Calculated properties

CsSrTaO4 in P21/m, no. 11
functional: r2SCAN shifted to the HSE06 gap
long-wavelength refractive index: 1.69
high-frequency dielectric constant ε_∞: 2.86
RI at 589 nm: 1.71
Δn (long-wavelength limit): 0.058
Δn at 589 nm: 0.061
constringence: 46